Crystal; Space group; System; Method; Remark; Result
tetragonal HfO2 in P42/nmc with Al at 6.25% of the cation sites, compensating O vacancies at 1.56% and non-compensating O vacancies at 1.56% of the O sites; -; zero pressure, one Hf30Al2O62 SQS; HSE06; "the same calculation in r2SCAN+rVV10 missed its lab check; the tetragonal cell is distorted, and is tetragonal only on average; the cell is held, and may deform if free"; "mean static relative permittivity at constant strain 27.7; smallest eigenvalue of the static ε_r tensor at zero strain change 20.3; second-largest principal static permittivity at constant strain 29.6; highest principal static k value at fixed strain 33.1"
OH-terminated amorphous SiO2 (4.1 OH nm⁻²); -; "MoF6 adsorbed on a full inhibitor layer of bis(dimethylamino)dimethylsilane (bound by SiMe2(NMe2)2 + H* → SiC4H12N* + C2H7N; 2.1 per nm²), less one molecule per cell,, 1.45 nm² supercell"; r2SCAN+rVV10; "not checked against measurements; its electronic state is in doubt; one patch of a glass that a learned potential made; the reference layer relaxed to a lower form; the slab has a lower form"; non-dissociative adsorption energy (negative if bound) -0.49 eV
gas-phase reaction e + WF → W⁺ + F + 2e; -; -; CCSD(T)//ωB97X-D3(BJ); "not checked against measurements; includes a large, rough spin-orbit shift"; thermochemical threshold E_th(0 K) 12.98 eV
Ru(0001)/NiAl(110) contact with hcp Ru below and CsCl-type NiAl above; -; lowest layer listed first, 13 and 7 surface cells matched, strain within 1.1%, close-packed rows parallel; LAK + Landauer transport; "the same calculation in r2SCAN missed its lab check on sharp joins of pure metals; an idealized interface"; "area-normalized resistance 1.30 fΩ m²; 1 − T̄ for electrons incident from the lower Ru (T̄ = mean transmission probability) 71.7 %; mean electron reflection probability, upper NiAl side 53.0 %; area-normalized Landauer conductance 0.4811 ×10¹⁵ S/m²"
hydroxylated α-Al2O3(1-102), with 4.1 terminal OH and 4.1 bridging OH per nm²; -; "surface Al atom (bonded to 5 O, and to Cl of the adsorbate; 1.7 Å below the adsorbate-free surface's top heavy atom; one of 2 alike) beside the adsorbed product of the step O-H* + HfCl4 → O-HfCl3* + HCl, coverage 0.82 per nm²"; PBEsol ΔSCF on r2SCAN+rVV10 geometries; "its lab check passed, but had no case like this; the product may have lower forms"; Al 2p3/2 relative binding energy (substrate line set to zero) 0.14 eV
breaking of the Si-O bond in a cluster model of SiO2, Si(OSiH3)(OH)2-OSiH3, by aqueous H2O2 along a pathway that preserves the latter's O-O bond; -; 3 added explicit waters, c(etchant) = 1 mol/L, along the associative path; ωB97M-V/C-PCM//B3LYP-D4; this method missed its lab check; "complexation free energy at 25 °C (reactant complex minus separated reactants) 19.2 kJ/mol; free energy of TS1 (Si–O formation with H transfer) relative to the isolated reactants at 25 °C 77.0 kJ/mol; relative free energy ΔG of the adduct IM1 at 25 °C (separated reactants taken as zero) 75.1 kJ/mol; relative Gibbs energy of TS2 (hydrogen transfer, 25 °C, separated reactants as zero) 84.8 kJ/mol; Gibbs free energy of the second intermediate (adduct) relative to the separated reactants at 25 °C 78.0 kJ/mol; ΔG(TS3, Si–O cleavage) vs. separated reactants at 25 °C 81.8 kJ/mol"
[SbF(OH)5]⁻ + HF = [SbF2(OH)4]⁻ + H2O (aqueous); -; -; DLPNO-CCSD(T)/CBS//B3LYP-D4 plus ωB97M-V/SMD solvation with no outer waters; not checked against measurements, and ωB97M-V/SMD's mean absolute error on binding constants is 8.1 log units; log10 equilibrium constant (25 °C) 7.4
elemental silicon (Si); -; Sn(Si)–Si(i) pair, charge +2, C2v symmetry, atom: the defect's Si, with 9 Si and 1 Sn as neighbours; r²SCAN; -; "single-atom spring constant k_max along the stiffest direction with all other atoms clamped 6.51 eV/Å²; on-site force constant along the intermediate principal axis (all other atoms fixed) 5.60 eV/Å²; self-force constant along the softest principal axis with the rest of the lattice frozen 5.55 eV/Å²"
the gas-phase reaction Al(CH3)3 + Si(NH2)(OSiH3)3 → Al(CH3)2(NH2) + Si(CH3)(OSiH3)3; -; "second reactant: a molecular model of an amino group on oxide; surface modeled: silicon oxynitride"; ωB97X-D3(BJ); -; "Al-N bond length in the first product (bond formed by the reaction) 1.78 Å; MBO(Al–N) for the new bond in the first product 1.20; Hirshfeld charge q(Al) in the first product 0.58 e; length of the new silicon–carbon bond in the second reaction product 1.84 Å; Si–C Mayer bond order in the second product (new bond) 1.22; Si Hirshfeld charge (reaction site, product 2) 0.57 e"
gas-phase ion-pair formation e⁻ + MoO2Cl(NEtMe) → MoO2Cl⁻ + NEtMe⁺ (rearranged) + e⁻; -; -; ωB97M-V//ωB97X-D3(BJ); "not checked against measurements; a ground state's spin is unsure"; thermochemical threshold E_th(0 K) 6.16 eV
Si on W's site in free-standing monolayer WSi2N4; -; -; HSE06; a charge is only barely stable; "most stable charge state for E_F at midgap -1 e; maximum stable defect charge q_max 1 e; smallest stable q (signed) -2 e"
clean MgO(100); -; "surface Mg atom (bonded to 5 O, and to F of the adsorbate; 0.1 Å above the adsorbate-free surface's top heavy atom; one of 4 alike) beside intact adsorbed WF6, surface coverage 0.71 nm⁻²"; HSE06 ΔSCF on r2SCAN+rVV10 geometries; "its lab check passed, but had no case like this; its calibration, in a metal, may not carry over; a bond of the surface opens"; BE(Mg 2p3/2) relative to E_vac of the surface prior to adsorption (single-line experimental calibration) 54.02 eV
clean molybdenum (110) surface; -; reaction GaMe3 → GaMe2* + Me* (dissociative adsorption), 1.12 nm² surface cell; transition-state theory on rev-vdW-DF2//r2SCAN+rVV10; r2SCAN+rVV10 missed its lab check on barriers; common logarithm of the rate constant in s⁻¹ for the adsorbed reactant to cross the barrier at 100 °C 11.8
substitutional Pt on the Si site 0.6 Å below the Ni-terminated δ-Ni2Si(100) surface; -; unit cell with b < a < c; RPBE on rescaled rev-vdW-DF2 geometries; the same calculation in rev-vdW-DF2 missed its lab check on pure metals; segregation energy ΔE_seg referenced to a like site 3.5 Å beneath the surface (negative values favour this site) -0.19 eV
the gas-phase reaction SiH3(Me-amd) → SiH2(Me-amd) + H; -; Me-amd: N,N'-dimethylacetamidinato; a collision-limit estimate on ωB97M(2)//PBE0-D3(BJ); not checked against measurements; "upper bound on log10(k∞/s⁻¹) at 200 °C -25.4; upper bound on log10(k∞/s⁻¹) at 300 °C -18.0; upper bound on log10(k∞/s⁻¹) at 400 °C -12.7"
clean (110) surface of tungsten; -; "reaction [C4H10O3P]H* + HfCp(NMe2)3 → [C4H10O3P]Hf(C5H5)(NMe2)2* + HNMe2 (HfCp(NMe2)3 = (cyclopentadienyl)tris(dimethylamido)hafnium) at a full inhibitor layer of butylphosphonic acid (bound by BuPO3H2 → PC4H10O3* + ½ H2; 5.4 per nm²), less one molecule per cell,, 1.48 nm² supercell, gas pressure 10 Pa"; transition-state theory on r2SCAN+rVV10; "not checked against measurements; a higher saddle may lie on the way; an unconfirmed saddle; the reference layer relaxed to a lower form; with estimated vibrations"; "E_a(from adsorbed state, 250 °C) in the Arrhenius rate law 1.23 eV; log10 of the frequency factor for reaction of the adsorbed molecule in s⁻¹ at 250 °C 8.2; log10(k/s⁻¹) from the adsorbed state at 250 °C -3.7; log10 of the reaction probability at 250 °C -17.8"
wurtzite BeO; P63mc; Mg on Be's site, neutral, 1e20 defects/cm³, averaged over directions; HSE06 (partly with r2SCAN force constants) + T-matrix and Boltzmann transport; the same calculation in r2SCAN missed its lab check; "reduction in lattice thermal conductivity at 300 K 45 %; increase in inverse thermal conductivity at 300 K 2.1 m K/kW"
amorphous In-Zn oxide (In:Zn = 5:1); -; "O atom (bonded to 4 In; to 3 In and 1 Zn without the defect; 3.45 Å from the defect) at interstitial H (charge -1; as a hydroxyl; nearest metals Zn at 2.5 Å, In at 2.6 Å, In at 2.8 Å, In at 2.9 Å and In at 2.9 Å)"; HSE06 on r2SCAN geometries; "such values missed their lab check; a learned potential made the glass; it may ionize in a larger cell; metals trap two of the electrons, and in HSE06 such forms are almost never as stable as charge +1; includes a lasting rearrangement of the glass"; ¹⁷O NMR quadrupolar coupling parameter C_Q 2.33 MHz
adsorbed layer of CH3O on Si-terminated NbSi2(10-12); -; surface cell area 1.53 nm²; rev-vdW-DF2; "the surface itself rearranges; may be far too high, as forms that rebuild the surface were set aside"; "φ (coverage 12.4 nm⁻²) 2.50 eV; average net Bader charge on each adsorbate at 12.4 nm^-2 -0.82 e; φ (coverage 13.0 nm⁻²) 2.42 eV; average net Bader charge on each adsorbate at 13.0 nm^-2 -0.82 e"
amorphous Si3N4 surface with 4.3 NH2 nm⁻² and 4.3 NH nm⁻²; -; "MoO2Cl2 adsorbed on a full inhibitor layer of HCOOH (bound by HCOOH + NH2* → CHO2* + NH3; 4.3 per nm²), less one molecule per cell,, 1.16 nm² supercell"; transition-state theory on r2SCAN+rVV10; "not checked against measurements; one patch of a glass that a learned potential made; the slab has a lower form; with estimated vibrations"; "E_a(molecular desorption, 400 °C) in the Arrhenius rate law 1.14 eV; log₁₀ of the Arrhenius prefactor for desorption of the intact molecule, in s⁻¹, at 400 °C 16.9; base-10 logarithm of the rate constant for desorption of the intact molecule in s⁻¹ at 250 °C 5.8; base-10 logarithm of the rate constant for desorption of the intact molecule in s⁻¹ at 400 °C 8.3; base-10 logarithm of the rate constant for desorption of the intact molecule in s⁻¹ at 550 °C 9.9"
orthorhombic zirconium(IV) oxide (ZrO2); No. 29; point defect Al(Zr); r2SCAN with HSE06 band edges; "the host's gap may be too narrow; the carriers probably lie mostly on the host's atoms; this method missed its lab check"; "(+/-) defect level above the top of the valence band 1.22 eV; (+/-) defect level below the bottom of the conduction band 4.28 eV"
the gas-phase reaction Ir(hfac)(chd) + NH3 → Ir(NH2)(chd) + Hhfac; -; chd: 1,3-cyclohexadiene, hfac: hexafluoroacetylacetonato; r2SCAN-D4//PBE0-D3(BJ); not checked against measurements; ΔrH(298 K) 122.6 kJ/mol
α-gallium sesquioxide; -; point defect Ta(Ga), atoms exchanged with reservoirs of the pure elements; rev-vdW-DF2 with HSE06 band edges; not checked against measurements; "energy of defect formation with the Fermi level at the gap centre -3.59 eV; stable charge state q at midgap E_F 2 e"
wurtzite Al0.67Sc0.33N doped with 16.7% La on the cation sites; -; (0001) growth plane, +2% biaxial strain, one quasi-random Al24Sc16La8N48 simulation cell, free of domain walls; PBEsol; the same calculation in r2SCAN+rVV10 missed its lab check; d33,f (clamped film, out-of-plane) 16.81 pm/V
SnO2 (P42/mnm) with W on 4.17% of the Sn sites (1.1×10²¹ cm⁻³); -; periodic array of neutral dopants, at the undoped r2SCAN lattice, no spin-orbit coupling; r²SCAN; "not checked against measurements; dopant states pin the Fermi level, so the carrier count is an estimate"; "mean energy of the minority-spin W d level in the conduction band (above the valence band edge) 3.83 eV; bottom of the minority-spin W d level in the conduction band (above the valence band edge) 3.48 eV; top of the minority-spin W d level in the conduction band (above the valence band edge) 4.05 eV; minority-spin W d-level occupancy in the CB 0.0 %; share on W of the minority-spin W d level in the conduction band 65 %"
[Zr(C2H6O7P2)(H2O)6]²⁺(aq); -; "square antiprismatic, singlet, ligand bound by 2 phosphoryl O, protonated at alcohol O and phosphoryl O ×2; ligand, in any protonation state: 1-hydroxyethane-1,1-diphosphonate"; ωB97M-V/SMD//B3LYP-D4 with 12 explicit outer waters; -; total IAO charge of the explicit outer hydration shell 0.70 e
amorphous HfO2 layer contacted on both sides by Pt(111); -; "Hf atom (bonded to 6 O at 2.04 to 2.16 Å; 2.9 Å into the amorphous HfO2 from the electrode's outer plane) in a stack"; PBEsol ΔSCF on r2SCAN geometries; "atoms' shifts narrowly missed their lab check; one small model of the interface; the stack has a lower, rebuilt form; the shift's zero is unsure by a few tenths of an eV; the frozen core made Hf's shifts 21% too large in test molecules"; "Hf 4f BE shift (reference: mean peak position in amorphous HfO2, 3–5.5 Å from the metal) -0.61 eV; initial-state term of ΔE_B(Hf 4f) relative to the mean E_B at 3–5.5 Å from the metal in the a-HfO2 -0.40 eV; Hf 4f final-state shift vs. the mean BE in a-HfO2 at 3–5.5 Å from the metal -0.21 eV"
N on O's site in amorphous In-Ga-Zn oxide (In:Ga:Zn = 3:1:2); -; at an O site originally bonded to In at 2.03 Å, In at 2.05 Å, In at 2.08 Å; DD-PBE0; "a learned potential made the glass; not checked against measurements, and a related check on crystals missed; a single hole may be bound too weakly; one site in one model"; U_eff 1.55 eV
reaction of the OH⁻ anion with In(OH)2(H2O)–AsH2 (model compound for InAs) that cleaves the In–As linkage in water; -; 1 M etchant, +3 explicit H2O, hydrolytic cleavage; ωB97M-V/SMD//B3LYP-D4; "this method missed its lab check; no saddle was found, so a constrained structure stands in for it; includes the metal's uptake of water; the metal may hold too few waters"; electronic energy of the first transition state relative to the separated reactants (In-As breaks) -0.9 kJ/mol
amorphous 3:2:1 indium-gallium-zinc oxide; -; "Ga atom (neighbours O at 1.85, 1.89, 1.91 and 2.03 Å; H at 1.67 Å; nearest metal Ga at 2.79 Å; 1.67 Å from the defect) at an O vacancy holding one H (charge -1; as H on metal; the missing O was bonded to 2 In and 2 Ga; nearest metals Ga at 2.0 Å, In at 2.1 Å, In at 2.2 Å, Ga at 2.2 Å and In at 3.5 Å)"; LAK ΔSCF on r2SCAN geometries; "not checked against measurements; a learned potential made the glass; metals trap two of the electrons, and in HSE06 such forms are almost never as stable as charge +1; without the cell's charged background, about 0.2 eV higher per unit of positive charge"; gallium 2p core-level binding energy minus its mean value in the film without defects -0.46 eV
Ag at the Cu Σ3 (111)[1-10] symmetric tilt GB (fcc); -; Γ = 1/0.66 atoms/nm²; PBEsol; the same calculation in r2SCAN missed its lab check; solute binding energy at the most stable site relative to a substitutional site in bulk Cu, negative if bound 0.00 eV
the reaction NH2CH2CH2NH2* → NH2CH2CH2NH* + H* on Al/Ni-terminated NiAl(110); -; -; rev-vdW-DF2; not checked against measurements; reaction energy for separately adsorbed reactants and products -0.06 eV